Calculated properties

crystal  space group  method  result
Sr<sub>2</sub>HgUS<sub>5</sub>  Cmc2<sub>1</sub>, no. 36  r2SCAN+rVV10  magnetization M 0.22 μB per atom
SrPdCuSn2  I-4m2  r²SCAN  imaginary dielectric function ε<sub>2</sub> (interband only) at 0.5 eV 42; imaginary dielectric function ε<sub>2</sub> (interband only) at 0.75 eV 15; imaginary dielectric function ε<sub>2</sub> (interband only) at 1 eV 13; imaginary dielectric function ε<sub>2</sub> (interband only) at 1.25 eV 11; imaginary dielectric function ε<sub>2</sub> (interband only) at 1.5 eV 10; imaginary dielectric function ε<sub>2</sub> (interband only) at 2 eV 6.8
YHfPt<sub>4</sub>Si<sub>2</sub>  Amm2, no. 38  r²SCAN  optical dielectric constant (real part, 633 nm) 13; imaginary part of the relative permittivity at 633 nm 19
CsAcS<sub>2</sub>  R-3m, no. 166  r2SCAN + SOC  spin-orbit-induced spin splitting in the valence band 0.00 meV; spin-splitting coefficient α<sub>VB</sub> 0.00 eV Å; spin splitting of the conduction band 0.00 meV; spin-splitting parameter α of the conduction band 0.00 eV Å
Ge<sub>2</sub>VSe<sub>4</sub>  R-3m, no. 166  r2SCAN+rVV10  formation energy -0.49 eV per atom
LaY<sub>2</sub>Te<sub>3</sub>  Immm, no. 71  r2SCAN+rVV10  DOS(E<sub>F</sub>) (with SOC) 0.60 per eV per atom
LiSmSn2  Cmcm  r²SCAN  mass density 6.89 g/cm3
RuPd2Pt2  R-3m  r²SCAN  absorption cross section per particle volume (C<sub>abs</sub>/V) for a small sphere immersed in water, 400 to 700 nm 9.6 μm²/μm³; absorption cross section per particle volume (C<sub>abs</sub>/V) for a small sphere immersed in water, 700 to 1350 nm 1.8 μm²/μm³
K3SmU2S6  C2/m  r2SCAN+rVV10  minimum Sm–S interatomic distance 2.82 Å; minimum U–S interatomic distance 2.83 Å; minimum K–S interatomic distance 3.18 Å
C<sub>10</sub>H<sub>4</sub>O<sub>2</sub>S<sub>4</sub>  P-1, no. 2  HSE  computed band-gap energy 1.79 eV
Co<sub>3</sub>TeO<sub>8</sub>  P1, no. 1  r2SCAN+U  average Co Bader charge 1.62 e; average Te Bader charge 3.46 e; average O Bader charge -1.04 e
Zr<sub>3</sub>Ni<sub>20</sub>B<sub>6</sub>  Fm-3m, no. 225  r²SCAN  Zr 4d orbital occupancy per atom 3.1; DOS-weighted average of E − E<sub>F</sub> over occupied Zr 4d states -3.23 eV; Ni 3d orbital occupancy per atom 8.8; DOS-weighted average of E − E<sub>F</sub> over occupied Ni 3d states -2.25 eV; B 2p orbital occupancy per atom 2.9; DOS-weighted average of E − E<sub>F</sub> over occupied B 2p states -4.65 eV
Pd<sub>4</sub>PtCu  P2/m, no. 10  r²SCAN  magnetization M 0.17 μB per atom
RbBiCl<sub>14</sub>  P1, no. 1  r2SCAN+rVV10  in-plane conduction-band effective mass 16 m₀; m<sub>e</sub>* (DOS) 13 m₀; effective density of states for electrons at T = 300 K 1.2e+21 cm⁻³; splitting between the lowest and second-lowest conduction bands 0.12 eV; m<sub>h</sub> 8.0 m₀; in-plane m<sub>h</sub>* 9.3 m₀
HfNb<sub>3</sub>Ga<sub>2</sub>C<sub>2</sub>  P3m1, no. 156  r²SCAN  optical dielectric constant (real part, 633 nm) 6.0; imaginary part of the relative permittivity at 633 nm 18
YMgRh<sub>4</sub>Sb<sub>2</sub>  R-3m, no. 166  r²SCAN  g(E<sub>F</sub>) 0.53 per eV per atom